DFT results

DFT-r2SCAN run on monoclinic Ca3Ga2N4 (C2/c, #15) finished: shear modulus = 71 GPa, Young's modulus = 178 GPa
DFT-r2SCAN run on tetragonal Mg30NaO32Y (P4/mmm, #123) finished: shear modulus = 126 GPa, Young's modulus = 301 GPa
r²SCAN+rVV10 run on tetragonal NO2RaTa (P4/mmm, #123) finished: shear modulus = 137 GPa, Young's modulus = 336 GPa
DFT-r2SCAN run on cubic Si3U (Pm-3m, #221) finished: shear modulus = 97 GPa, Young's modulus = 230 GPa
r²SCAN+U+rVV10 run on MgMnO3 ilmenite finished: shear modulus = 105 GPa, Young's modulus = 265 GPa
r²SCAN+rVV10 run on tetragonal InLiSe4Si (I-4, #82) finished: shear modulus = 18 GPa, Young's modulus = 45 GPa
DFT-r2SCAN run on orthorhombic La3Pd4Si4 (Immm, #71) finished: shear modulus = 39 GPa, Young's modulus = 104 GPa
DFT-r2SCAN run on triclinic Bi8O28Si7V (P1, #1) finished: shear modulus = 31 GPa, Young's modulus = 81 GPa
DFT-r2SCAN run on rhombohedral Cu11Er2Ga6 (R-3m, #166) finished: shear modulus = 51 GPa, Young's modulus = 134 GPa
DFT-r2SCAN run on ZrNiCd (P-62m) finished: shear modulus = 40 GPa, Young's modulus = 108 GPa
DFT-r2SCAN run on trigonal AlCu2Ni3 (P-3m1, #164) finished: shear modulus = 82 GPa, Young's modulus = 214 GPa
DFT-r2SCAN run on α-As2Cu2O7 finished: shear modulus = 38 GPa, Young's modulus = 97 GPa
DFT-r2SCAN run on monoclinic O2PbSr (C2/c, #15) finished: shear modulus = 33 GPa, Young's modulus = 84 GPa
r²SCAN+rVV10 run on orthorhombic SeTe3Zn4 (Pmm2, #25) finished: shear modulus = 26 GPa, Young's modulus = 68 GPa
r²SCAN+rVV10 run on rhombohedral AsBiGeZn (R3m, #160) finished: shear modulus = 24 GPa, Young's modulus = 63 GPa
DFT-r2SCAN run on tetragonal Ca2N2Pb (P42/mbc, #135) finished: shear modulus = 49 GPa, Young's modulus = 120 GPa
r²SCAN+rVV10 run on orthorhombic C2GeHf4 (Cmcm, #63) finished: shear modulus = 114 GPa, Young's modulus = 285 GPa
DFT-r2SCAN run on orthorhombic La2SnZn5 (Cmcm, #63) finished: shear modulus = 43 GPa, Young's modulus = 108 GPa
DFT-r2SCAN run on orthorhombic Cd3Dy2 (Cmcm, #63) finished: shear modulus = 30 GPa, Young's modulus = 76 GPa
DFT-r2SCAN run on orthorhombic K2O3Ti (Cmcm, #63) finished: shear modulus = 28 GPa, Young's modulus = 73 GPa
DFT-r2SCAN run on orthorhombic Ba2Bi3 (Immm, #71) finished: shear modulus = 17 GPa, Young's modulus = 44 GPa
DFT-r2SCAN run on tetragonal AlPt4Si3Y2 (P-4m2, #115) finished: shear modulus = 38 GPa, Young's modulus = 107 GPa
DFT-r2SCAN run on monoclinic Mn2NbS6 (C2/m, #12) finished: shear modulus = 17 GPa, Young's modulus = 42 GPa
r²SCAN+rVV10 run on tetragonal InSe3Tb4 (I4/mmm, #139) finished: shear modulus = 45 GPa, Young's modulus = 113 GPa
DFT-r2SCAN run on Cu6Ge (R-3) finished: shear modulus = 51 GPa, Young's modulus = 139 GPa
r²SCAN+rVV10 run on rhombohedral INZr (R-3m, #166) finished: shear modulus = 26 GPa, Young's modulus = 68 GPa
DFT-r2SCAN run on rhombohedral Nb7O21Sr6 (R-3, #148) finished: shear modulus = 100 GPa, Young's modulus = 256 GPa
DFT-r2SCAN run on trigonal CoGa15O48Si16 (P31m, #157) finished: shear modulus = 75 GPa, Young's modulus = 194 GPa
r²SCAN+U run on cubic Fe2Ga3O12Y3 (Ia-3d, #230) finished: shear modulus = 85 GPa, Young's modulus = 220 GPa
DFT-r2SCAN run on monoclinic BaMn3O6 (C2, #5) finished: shear modulus = 51 GPa, Young's modulus = 134 GPa
r²SCAN+rVV10 run on Al2Te3 (Cc) finished: shear modulus = 19 GPa, Young's modulus = 48 GPa
r²SCAN+rVV10 run on Ruddlesden–Popper O10Sr4Ti3 finished: shear modulus = 102 GPa, Young's modulus = 253 GPa